With HSE06+TS (on r²SCAN+D3's structures), we obtain for SOF2 (P21) (scheme: MBD, parts: molecules) a crystal lattice energy calculated with HSE06+vdW(TS) of 27.8 kJ/mol.